Calculated properties

Al2CS (space group R3m), -3.6% biaxial strain in the (0001) plane
functional: GGA-PBE
volume: 14.8 Å3/atom

ilmenite CdSnO3 (space group R-3), +4.5% biaxial strain in the (11-20) plane, other dimensions held
functional: PET-MAD-S 1.6 (machine-learned potential)
E_strained − E_unstrained: 47.82 meV per atom
mean in-plane stress (negative in compression): 11.71 GPa